DFT results

| Compound | Space group | System | Method | Remark | Result |
|---|---|---|---|---|---|
| N_O defect in melt-quenched amorphous InGaZnO4 (quench rate: 3 K/ps) | - | at an O site with original Ga–O bond lengths of 1.89, 1.89 and 1.92 Å, EF at the CBM, referenced to ½N2 and ½O2 | HISS | a learned potential made the glass; not checked against measurements, and a related check on crystals missed; one site in one model | formation energy in charge state -1 3.45 eV |
| Cu | Fm-3m | randomly placed Cl atoms on Cu sites, 2.9 per 100 lattice sites | DFT-PBEsol | - | RMS atomic displacement from lattice sites 0.09 angstrom; largest principal strain against the perfect crystal at equal volume (in any cell, uncertain by up to 2 points) 0.8 % |
| Cl at the Rh(111)/N-terminated wurtzite AlN(000-1) coincidence interface | - | on the most strongly compressed Rh site, 0.75 nm²/solute, 4:3 matched surface cells, rotated 30°, AlN strained by -0.1%/-0.1% | DFT-r2SCAN | not checked against measurements; an idealized interface, with no sites tried inside the AlN | solute segregation energy, referenced to a substitutional site in bulk Rh (negative values favour segregation) -1.10 eV |
| nitrogen vacancy near the Al2SiO5/GaN(0001) interface | - | 1.5 Å into the GaN from interface 1, the Ga face, (0001), of GaN against Al2SiO5, total charge +2, reaction: H in the N vacancy → the vacancy + H on a nearby anion | HISS + transition-state theory with a kT/h prefactor | one path at one site in one model; not checked against measurements | decadic logarithm of the forward rate constant in 1/s, corrected for zero-point energy, at 125 °C -17.3; decadic logarithm of the forward rate constant in 1/s, corrected for zero-point energy, at 400 °C -4.8; log10 kr (s⁻¹, ZPE-corrected, T = 125 °C) -3.3; log10 kr (s⁻¹, ZPE-corrected, T = 400 °C) 3.5 |
| amorphous In-Zn-O with In:Zn = 1:2 | - | O atom (bonded to 2 In and 3 Zn; 3.35 Å from the defect) at an O vacancy (charge +2; the missing O was bonded to 3 In and 2 Zn; nearest metals Zn at 2.2 Å, In at 2.4 Å, In at 2.4 Å, Zn at 2.4 Å and In at 2.6 Å) | DFT-r2SCAN | not checked against measurements; a learned potential made the glass; without the cell's charged background, about 0.2 eV higher per unit of positive charge; with the core hole its sign may differ | initial-state contribution to the O 1s binding energy shift from the average over O atoms in the defect-free film 0.18 eV; O 1s binding energy shift in the initial-state approximation, relative to the same atom without the defect 0.16 eV |
| rock-salt TiN | Fm-3m | W migration by the vacancy mechanism, path: the lowest for long-range travel, on Ti's site, paired with a vacancy of Ti | DFT-r2SCAN | a rival form or path lies close; not checked against measurements | lowest eigenvalue of the saddle-point elastic dipole tensor relative to the orientation-averaged ground state (positive for lattice expansion) 2.6 eV; middle eigenvalue of ΔP = P_saddle − ⟨P_ground state⟩, with ⟨ ⟩ the average over orientations (positive for lattice expansion) 9.0 eV; largest principal value of the saddle-point elastic dipole tensor relative to the orientationally averaged ground-state dipole tensor (positive for lattice expansion) 30.8 eV |
| amorphous In-Zn-O with In:Zn = 1:1 | - | Zn atom (bonded to 4 O; 3.74 Å from the defect) at an O vacancy (charge +2; the missing O was bonded to 1 In and 3 Zn; nearest metals Zn at 1.9 Å, In at 2.1 Å, Zn at 2.2 Å, Zn at 3.1 Å and Zn at 3.2 Å) | DFT-r2SCAN | not checked against measurements; a learned potential made the glass; without the cell's charged background, about 0.2 eV higher per unit of positive charge; with the core hole its sign may differ | initial-state contribution to the Zn 1s binding energy shift from the average over Zn atoms in the defect-free film -0.21 eV; Zn 1s binding energy shift in the initial-state approximation, relative to the same atom without the defect -0.03 eV |
| NH3 adsorbed on Si/Ti-terminated Ti5Si3(0001) | - | - | rev-vdW-DF2 | this method missed its lab check; the program warned about an electronic state | adsorption energy, with more negative values meaning stronger binding -1.27 eV |
| beryllium–rhenium neutral-atom pair in isolation | - | spin-polarized (unrestricted), lowest state found | scalar-relativistic r2SCAN | - | spin-squared expectation value ⟨S²⟩ at 1 Å 0.77; spin-squared expectation value ⟨S²⟩ at 1.1 Å 3.90; spin-squared expectation value ⟨S²⟩ at 1.2 Å 3.95; spin-squared expectation value ⟨S²⟩ at 1.3 Å 3.98; spin-squared expectation value ⟨S²⟩ at 1.4 Å 3.97; spin-squared expectation value ⟨S²⟩ at 1.5 Å 3.95 |
| gaseous YCl2(NHMe2) | - | name: dichloro(dimethylamine)yttrium | ωB97M-V//ωB97X-D3(BJ) | not checked against measurements | adiabatic electron affinity EA_ad 0.76 eV |
| RuAl | Pm-3m | lithium diffusion by exchange with a vacancy, occupying the Al lattice site, associated with a missing Al atom | DFT-r2SCAN | not checked against measurements; a structure wasn't relaxed in its final electronic state; the vacancy wasn't relaxed in its final electronic state | solute–vacancy binding energy (positive = attractive) 0.29 eV |
| the gas-phase reaction Te(SiMe3)2 + NH3 → Te(SiMe3)(NH2) + SiHMe3 | - | - | ωB97M(2)//PBE0-D3(BJ) | not checked against measurements; the barrier from the reactants' complex may be much higher | ΔH‡ (298 K), one step, relative to separated reactants 320.9 kJ/mol |
| amorphous Si3N4 with 4.3 NH2 and 4.3 NH per nm² | - | tricarbonyl(trimethylenemethane)ruthenium adsorbed on a full inhibitor layer of butylamine (bound by BuNH2 → C4H11N*; 1.7 per nm²), 1.16 nm² cell | transition-state theory on r2SCAN+rVV10 | not checked against measurements; one patch of a glass that a learned potential made; the reference layer relaxed to a lower form; the slab has a lower form; with estimated vibrations | Arrhenius activation energy for molecular desorption (250 °C) 0.67 eV; log10 of the frequency factor for molecular desorption in s⁻¹ at 250 °C 17.6; lg(k_des/s⁻¹), molecular desorption, T = 150 °C 9.6; lg(k_des/s⁻¹), molecular desorption, T = 250 °C 11.1; lg(k_des/s⁻¹), molecular desorption, T = 350 °C 12.1 |
| atomic O adsorbed on α-cristobalite SiO2(101) with 4.9 Cl per nm² | - | adsorbate loading of 0.61 per nm² | r2SCAN+rVV10 | at best metastable, as a reacted form is lower in r2SCAN+rVV10; a bond of the surface opens | Bader charge on the adsorbate (net, positive for electron loss) -0.86 e; shift in the local vacuum level above the surface upon adsorption 0.02 eV; adsorbate magnetic moment, Hirshfeld spin analysis, magnitude 0.00 μ_B |
| bare Ru(0001) | - | tetrakis(tert-butoxo)hafnium adsorbed on a full inhibitor layer of aniline (bound by aniline → C6H6N* + ½ H2; 1.9 per nm²), 1.57 nm² cell | rev-vdW-DF2//r2SCAN+rVV10 | not checked against measurements | molecular adsorption energy (negative if bound) -0.92 eV |
| CoAl(110) slab with Al/Co termination carrying adsorbed Al(N(CH3)2)F2 | - | - | optB88-vdW//rev-vdW-DF2 | the same calculation in rev-vdW-DF2 missed its lab check | adsorption energy, with more negative values meaning stronger binding -2.31 eV; reaction energy of formation from solid aluminum and the gases CH4, NH3, HF and H2 -3.64 eV |
| Pca2₁ Hf0.5Zr0.5O2 with 3.12% Mg on cation sites, compensated by vacancies on 1.56% of O sites | - | biaxially strained (+2%) (111) film, single Zr16Hf15MgO63 SQS, coherent polarization reversal by exchange of the polar and nonpolar spacer layers | DFT-PBEsol | not checked against measurements | reaction energy of polarization switching, E_final − E_initial, without dopant rearrangement 12.4 meV per formula unit; switched charge density along c divided by two (Ps) 45.7 μC/cm2 |
| Ga-substituted anatase TiO2 with 4 Ga on the Ti sublattice and 2 vacancies on the O sublattice per 8 f.u. | - | most stable of the configurations tested, unstressed, P1 space group | DFT (LDA) | not checked against measurements; the anatase cell is probably only metastable; the anatase cell is partly reconstructed | theoretical band gap 2.9 eV |
| alpha-quartz GeO2 | - | Si_{Ge} defect, ground-state structure at each charge state q | DD-r2SCAN | not checked against measurements | relaxation volume of the defect with charge 0 -3.5 Å^3; formation energy sensitivity to equibiaxial tensile strain in the (001) plane for the defect with charge 0, ∂E_form/∂ε 7 meV/%; dE_f/dε for uniaxial stress ∥ [100] (ε > 0 in tension, q = 0, min. over orientations) -2 meV/%; strain derivative of the defect formation energy for uniaxial stress along [100] (tensile strain positive), charge state 0, maximum over defect orientations 4 meV/% |
| B2 LaIn | - | - | r2SCAN + Boltzmann transport with electron-phonon scattering | this method missed its lab check; the lattice has imaginary phonons at 295 K in one or more functionals | ρph(295 K) 50.4 micro-ohm cm; electron mean free path at 295 K, ρλ/ρph 6.40 nm |
| amorphous WO3 with 4.1 OH per nm² (a model of tungsten's native oxide) | - | reaction O-H* + SiMe2(NMe2)2 → O-SiMe2(NMe2)* + HNMe2 (with further changes of bonds; SiMe2(NMe2)2 = bis(dimethylamino)dimethylsilane), 1.46 nm² cell | rev-vdW-DF2//r2SCAN+rVV10 | r2SCAN+rVV10 missed its lab check on barriers; a lower path may exist; one patch of a glass that a learned potential made; other bonds change too; the saddle may be that of another motion | transition-state level, with the zero of energy at the separated reactants -1.15 eV; largest barrier from a minimum on the path itself 0.30 eV |
| reactant complex (RC) for the ligand-exchange reaction TiF4 + SiH3N(CH3)2 → Ti(N(CH3)2)F3 + SiH3F in the gas phase | - | spin multiplicity 1 | PW6B95-D3(BJ)//ωB97X-D3(BJ) | not checked against measurements | enthalpy relative to the separated reactants at 298 K -64.8 kJ/mol |
| zincite (ZnO) | - | Ag_{Zn} defect, charge 0, spin 1/2, about C3v symmetry, nucleus: Ag with 4 O at 2.08 to 2.21 Å, part of the defect and with the most spin | r2SCAN on HSE06 geometries | transition-metal guests' couplings missed their lab check; the orbital term is left out, and may be large | isotropic ¹⁰⁷Ag hf constant 77.0 MHz; axial component b of the ¹⁰⁷Ag hyperfine tensor (A∥ = A_iso + 2b) -27.0 MHz |
| [Ga(CH4N2S)(H2O)5]³⁺ in aqueous solution | - | octahedral, singlet, ligand bound by 1 S; ligand, in any protonation state: thiourea | ωB97M-V/SMD//B3LYP-D4 with no outer waters | - | Wiberg bond index (WBI) for Ga–S(ligand) 0.74; Ga–Ow Wiberg bond index (min) 0.37; max. WBI(Ga–OH2) 0.39 |